Calculations on a Be-for-Si substitution in β-N4Si3 (#176) (-2 charge state, 1 × 10²⁰ defects per cm³, excluding phonon scattering by free carriers) with r2SCAN + T-matrix and Boltzmann transport (remark: this method missed its lab check on dopants that give free carriers; the defect's scattering is probably a little low; the change in the bonds probably reaches beyond the atoms calculated; this method makes the pure crystal's conductivity far too high) yield an average phonon-defect scattering rate at 2 THz of 0.13 ns⁻¹, an average phonon-defect scattering rate at 3 THz of 0.99 ns⁻¹, an average phonon-defect scattering rate at 4 THz of 1.6 ns⁻¹, an average phonon-defect scattering rate at 6 THz of 12 ns⁻¹, an average phonon-defect scattering rate at 8 THz of 40 ns⁻¹ and an average phonon-defect scattering rate at 12 THz of 65 ns⁻¹.
Calculations on an adlayer of atomic O on Si-terminated TiSi(210) (axes b < c < a) (0.97 nm² cell) with rev-vdW-DF2 yield a work function at a coverage of 1.0 per nm² of 4.65 eV, a mean Bader charge per adsorbate at 1.0 per nm² of -1.43 e, a work function at a coverage of 4.1 per nm² of 4.74 eV, a mean Bader charge per adsorbate at 4.1 per nm² of -1.42 e, a work function at a coverage of 6.2 per nm² of 5.01 eV and a mean Bader charge per adsorbate at 6.2 per nm² of -1.41 e.
Calculations on an O atom (bonded to 3 In and 1 Zn; to 2 In and 1 Zn without the defect; 3.26 Å from the defect) at an O vacancy (charge +2; the missing O was bonded to 4 In; nearest metals In at 1.8 Å, In at 2.3 Å, In at 2.7 Å, In at 2.7 Å and In at 3.4 Å) in a-In-Zn-O (cation ratio In:Zn = 1:1) with HSE06 on r2SCAN geometries (remark: such values missed their lab check; a learned potential made the glass; the structure isn't a minimum in HSE06; includes a lasting rearrangement of the glass) yield a ¹⁷O C_Q of 1.48 MHz.
With PBEsol ΔSCF on r2SCAN+rVV10 geometries, we obtain for a C atom (in C4H10Al; bonded to 2 H, C and Al; C-C 1.53 Å, C-Al 1.97 Å) of reacted AlEt3 (split into C4H10Al (on O) and C2H5 (on Ga)) on amorphous InGaZnO4 bearing 6.9 OH groups per square nanometer (coverage 0.86 × 10¹⁴ cm⁻²) (remark: its lab check passed, but had no case like this; one small patch, and a learned potential made the glass; the surface is metastable, as it has a lower form; other products may be lower) a BE(C 1s) relative to E_vac of the surface prior to adsorption (single-line experimental calibration) of 288.38 eV.
With r2SCAN+rVV10, we obtain for polar orthorhombic (Pca21) HfO2 with Zr on 25% of the cation sites, with the dopants filling adjacent cation planes in turn, normal to the polar phase's c axis (stress-free, Hf24Zr8O64 cell, lowest unconstrained path found for polarization reversal in 32 formula units) (remark: not checked against measurements) a ferroelectric switching barrier of 59.1 meV per formula unit.
With r2SCAN, we obtain for an O atom (neighbours Ga at 1.82 Å (which has 4 O), Ga at 1.87 Å (4 O), Zn at 2.01 Å (4 O); 2.41 Å from the defect) at interstitial H (charge -1; as H on metal; nearest metals Ga at 1.7 Å, Zn at 1.8 Å, Ga at 2.2 Å, Ga at 2.6 Å and In at 3.5 Å) in non-crystalline In–Ga–Zn oxide with [In]:[Ga]:[Zn] = 1:3:6 (remark: not checked against measurements; a learned potential made the glass; usually not the lowest form at this charge; without the cell's charged background, about 0.2 eV higher per unit of positive charge; with the core hole its sign may differ) an initial-state contribution to the O 1s binding energy shift from the average over O atoms in the defect-free film of 0.02 eV and a ΔEB(O 1s, initial state) with respect to the same site in the defect-free cell of -0.43 eV.
Calculations on a defect pair of a F-for-O substitution and an interstitial H atom in HfO4Zr (#7) (ordered phase of the alloy, minimum-energy defect configuration at each q) with DD-r2SCAN (remark: the pair may not be bound; not checked against measurements) yield a (0/2+) thermodynamic transition level above the valence band edge of 4.17 eV, a pressure coefficient of ε(+2/0) − EV of 0 meV/GPa and a pressure coefficient of EC − ε(+2/0) of 14 meV/GPa.
Calculations on Ge6Lu4Rh7 (#229) (r²SCAN geometry) with LAK + Boltzmann transport with a constant mean free path (remark: the same calculation in r2SCAN missed its lab check; the mean Hall coefficient's sign depends on the scattering that is assumed) yield an ordinary low-field Hall coefficient RH at 295 K (negative for electrons) of 4.75 ×10⁻¹⁰ m³/C.
With r2SCAN+rVV10//rev-vdW-DF2, we obtain for H2 adsorbed on Mo(110) precovered with 1.7 (CH3)3CN per nm² (1.75 nm² cell) (remark: the same calculation in rev-vdW-DF2 missed its lab check on clean surfaces) an energy of adsorption (negative = exothermic) of -0.48 eV.
Calculations on the aqueous conversion of [Ba(C2H3O2)(H2O)7]⁺ (distorted dodecahedral, singlet, ligand bound by 1 carboxyl O) to [Ba(C2H3O2)(H2O)5]⁺ (pentagonal bipyramidal, singlet, ligand bound by 2 carboxyl O) (balanced by liquid water; ligand, in any protonation state: acetate) with ωB97M-V/SMD//B3LYP-D4 with no outer waters (remark: not checked against measurements) yield a standard Gibbs free energy change at 25 °C of -5.1 kJ/mol.
With PBEsol + defect scattering theory, we obtain for an interstitial Pd atom in CoSi2 (#225) (remark: not checked against measurements) a residual resistivity increase per at.% of defects, dilute limit of 6.68 μΩ cm per at.%.
Calculations on the gas-phase dissociation W(NtBu)2(NMe2) → W(NtBu)(NMe2) + NtBu with B2GP-PLYP-D3(BJ)//ωB97X-D3(BJ) (remark: not checked against measurements; a ground state's spin is unsure) yield a BDE at 0 K of 6.22 eV.
With rev-vdW-DF2, we obtain for cyclo[C(CH3)(O)CHCHCHCH] adsorbed on Rh(111) a q_ads (Bader) of -0.52 e, a ΔΦ (after minus before adsorption) at one adsorbate per 1.01 nm² of -0.77 eV and a highest unscaled harmonic adsorbate frequency ω_max of 3058 cm-1.
Calculations on am-Ta50Si20N30 (non-spin-polarized DFT, bonding tolerance of 0.45 Å on the covalent radii sum) with r2SCAN (remark: a learned potential made the glass) yield a ⟨d(N–Si)⟩ of 1.83 Å, a mean d(Si-Si) of 2.49 Å, a ⟨d(N–Ta)⟩ of 2.17 Å, a ⟨d(Si–Ta)⟩ of 2.73 Å and a mean d(Ta-Ta) of 3.19 Å.
Calculations on P substituting for Al at the coincidence interface of Al3Sc(111) with N-terminated TiN(111) (one solute atom per 0.87 nm², matched at 1:4 surface cells, rotated by 0°, TiN strained by -3.4% and -3.4%) with PBEsol (remark: not checked against measurements; an idealized interface, with no sites tried inside the TiN) yield a segregation energy at the most stable site, relative to a substitutional site in bulk Al3Sc (negative = favorable segregation) of -0.28 eV.
With r2SCAN-D4//ωB97X-D3(BJ), we obtain for the gas-phase dissociative electron attachment e⁻ + SiF2(NHMe) → SiF(NHMe) + F⁻ (remark: not checked against measurements) a thermochemical threshold Eth(0 K) of 1.45 eV.
With vdW-DF2, we obtain for atomic H adsorbed on W(110), with half a layer of O in threefold hollows (2×1) (coverage 0.88 per nm²) (remark: not checked against measurements) an adsorption energy, defined as E(adsorbate/surface) − E(surface) − E(free adsorbate) of -2.64 eV and an E_ads (vs. ½ H2) of -0.19 eV.
Calculations on Mo_4 cluster supported on a WSe2 monolayer (most stable structure located, not reacted with the substrate) with r2SCAN+rVV10 (remark: this method missed its lab check; rests on an intact structure that is metastable against reacting with the surface) yield an average adatom–adatom binding energy per atom of the cluster, isolated-adatom reference (positive = attractive) of 1.85 eV, a binding energy of one atom to the rest of the adsorbed cluster, relative to an isolated adatom (positive if bound) of 3.04 eV, an energy per metal atom referenced to the bulk phase of the metal of 3.41 eV, a binding energy per atom relative to free atoms (positive = bound) of 2.58 eV and a ΔE of fission into supported clusters of size 2 and 2 of 2.94 eV.
With RPBE on rescaled r2SCAN geometries, we obtain for a freestanding 1.07-nm-thick (0001)-oriented thin film of Ru (#194) (thickness: 5 atomic layers, top-side adsorbate: ordered F at 7.9 atoms/nm², temperature: 300 K, transport direction: [11-20]) (remark: not checked against measurements) a conductance per unit width in the ballistic limit of 19.3 G₀/nm, a G_ballistic/A of 1.39 ×10¹⁵ S/m², an area-normalized ballistic conductance relative to bulk of 0.967, a fraction of bulk conductivity at the same constant scattering time of 0.709 and a ballistic conductance relative to the clean film along the same crystal direction of 0.798.
With r2SCAN+rVV10, we obtain for the reaction Si-Si + HF → Si-F + H-Si of one molecule with one Si-Si bond in amorphous SiOₓ with x = 1.75 (modelled as Si40O70) (mean over 3 typical bonds) (remark: this method missed its lab check on reaction energies; the glass is a bond-switching model; many such bonds gave no path) a net reaction energy E_rxn (reference: molecule in vacuum and empty glass matrix, negative values favorable) of -0.95 eV.
Calculations on the reaction Al(CH3)3* + CuI* → Al(CH3)3I* + Cu* on Al-terminated θ-CuAl2(001) with harmonic transition-state theory on optB88-vdW//rev-vdW-DF2 (remark: the same calculation in rev-vdW-DF2 missed its lab check on barriers; the surface itself rearranges; only an estimate, as no saddle converged; further bonds break past the saddle) yield a base-10 logarithm of the per-site reverse rate constant in s⁻¹ at 300 °C and unit coverages of 9.5.
With PBEsol on HSE06 geometries, we obtain for a Cu-for-Ti substitution in anatase O2Ti (#141) (charge -2, spin 1/2, about C2v symmetry, nucleus: Ti with 6 O at 1.83 to 2.02 Å, 2.99 Å from the atom with the most spin, mean of 4 alike) (remark: hardly checked against measurements for such a metal) an A_iso(⁴⁷Ti) of 0.51 MHz and an anisotropic HFCC b(⁴⁷Ti) in A∥ = A_iso + 2b of -0.15 MHz.
Calculations on an interstitial Sb impurity in hydrogenated silicon nitride dielectric (amorphous SiN:H, [H] = 20 at.%) (charge state q = 0, lowest-energy site per supercell, averaged over supercells) with PBEsol on r2SCAN geometries (remark: not checked against measurements; the glass is a bond-switching model) yield a formation energy with μ_Sb = E(bulk Sb) of 1.92 eV and an insertion energy relative to an isolated Sb atom of -1.18 eV.
Calculations on an O atom (bonded to 3 In and 1 Zn; 2.90 Å from the defect) at an O vacancy (charge +2; the missing O was bonded to 3 In and 1 Zn; nearest metals In at 2.1 Å, Zn at 2.1 Å, In at 2.3 Å, In at 2.7 Å and In at 3.3 Å) in non-crystalline In–Ga–Zn oxide with [In]:[Ga]:[Zn] = 2:1:2 with HSE06 on r2SCAN geometries (remark: such values missed their lab check; a learned potential made the glass) yield a ¹⁷O C_Q of -4.10 MHz.
Calculations on the reaction chain-C6* → CCCC* + C2* on Ru/Si-terminated CsCl-type RuSi(110) (chain-C6: a chain of bare carbon atoms) with r2SCAN+rVV10//rev-vdW-DF2 (remark: the same calculation in rev-vdW-DF2 missed its lab check; the surface itself rearranges; a much lower path may exist) yield an activation energy (Ea) relative to the adsorbed reactant state of 1.87 eV.
Calculations on Ir (Fm-3m) (in tension along [111], other stresses relaxed) with PBEsol (remark: past the first instability in r2SCAN) yield a σ_true at 10% tensile strain of 45.6 GPa, a σ_true at 12.5% tensile strain of 49.8 GPa, a σ_true at 15% tensile strain of 51.6 GPa, a σ_true at 17.5% tensile strain of 52.1 GPa, a σ_true at 20% tensile strain of 51.6 GPa and a σ_true at 22.5% tensile strain of 50.1 GPa.
Calculations on the reaction HfCp2Cl2 → Hf(C5H5)2Cl* + Cl* (HfCp2Cl2 = dichlorobis(cyclopentadienyl)hafnium) on hydroxylated m-ZrO2(-111) with 4.5 bridging OH/nm² (1.33 nm² periodic slab, gas held at 10 Pa) with transition-state theory on r2SCAN+rVV10 (remark: this method missed its lab check on sticking probabilities; includes a rearrangement of the surface; the product can fall back, so it assumes a further step that takes 1 s) yield a log₁₀ of the net reaction rate per surface site (s⁻¹) at 150 °C, side reactions ignored of 3.6, a log₁₀ of the net reaction rate per surface site (s⁻¹) at 250 °C, side reactions ignored of 2.8, a log₁₀ of the net reaction rate per surface site (s⁻¹) at 350 °C, side reactions ignored of 0.4 and a log₁₀ of the net reaction rate per surface site (s⁻¹) at 450 °C, side reactions ignored of -1.7.
Calculations on vacant O site in amorphous In–Ga–Zn oxide (In:Ga:Zn = 1:1:2) (162-atom cell, configuration 4, Fermi energy at the conduction band edge, ½O2 reference) with HSE06 (relaxed in HSE06) (remark: a learned potential made the glass; not checked against measurements) yield a formation energy at the most stable site in charge state +2 of 2.58 eV and a formation energy at the most stable site in charge state 0 of 2.27 eV.
Calculations on wurtzite GaN co-doped with Be (25% of cation sites) and Hf (25% of cation sites) (stress-free, Ga24Be12Hf12N48 SQS supercell, one configuration) with PBEsol (remark: the same calculation in HSE06 missed its lab check) yield a theoretical Eg (counting any defect levels) of 2.06 eV.
Calculations on Zn on Si's site next to Zn on Si's site in diamond cubic Si (Fd-3m) (charge +1, spin 1/2, about C2h symmetry, nucleus: Si with 4 Si at 2.35 to 2.36 Å, 3.82 Å from the atom with the most spin, mean of 2 alike) with HSE06 (remark: probably depends on the cell's size; sensitive to the k-mesh; the isotropic part lacks core polarization) yield a ²⁹Si principal hyperfine coupling constant (smallest in magnitude) of -1.04 MHz, a ²⁹Si A-tensor principal component of second-largest magnitude of -1.04 MHz and a largest-magnitude principal component of A(²⁹Si) of -8.28 MHz.
Calculations on the formation of AlF2* and N(CH3)2* from Al(N(CH3)2)F2* on the Al3Ta(110) surface terminated by aluminum with harmonic transition-state theory on r2SCAN+rVV10//rev-vdW-DF2 (remark: the same calculation in rev-vdW-DF2 missed its lab check on barriers) yield a log10 of the forward rate coefficient in s⁻¹ at 200 °C of 0.9, a log10 of the forward rate coefficient in s⁻¹ at 300 °C of 3.1, a log10 of the forward rate coefficient in s⁻¹ at 400 °C of 4.6, a base-10 logarithm of the per-site reverse rate constant in s⁻¹ at 300 °C and unit coverages of 9.7 and a common logarithm of the reaction probability per molecule striking the surface from the gas at 300 °C of 0.0.
With r2SCAN, we obtain for chlorine substituted for scandium at the symmetrical Σ11 (113)[1-10] tilt boundary in Al3Sc with the L1_2 structure (replacing Sc at the most compressed boundary site, coverage of one solute atom per 1.11 nm²) (remark: not checked against measurements) an energy change on moving the solute from a substitutional site in bulk Al3Sc to the segregation site of 0.42 eV.